Simulation summary

1. amorphous In-Ga-Zn oxide (In:Ga:Zn = 2:2:1), O atom (bonded to 3 In and 1 Zn at 2.04 to 2.37 Å), defect-free, quenched sample 6: HSE06 on r2SCAN geometries (remark: such values missed their lab check; a learned potential made the glass) nuclear quadrupole coupling constant C_Q of ¹⁷O -5.33 MHz
2. Ga-Zn-O in the amorphous phase (Ga:Zn at. ratio 1:5), O atom (bonded to 1 Ga and 3 Zn at 1.81 to 2.06 Å), defect-free, quenched sample 1: LAK on r2SCAN geometries (remark: such values missed their lab check; a learned potential made the glass) nuclear quadrupole coupling constant C_Q of ¹⁷O 3.71 MHz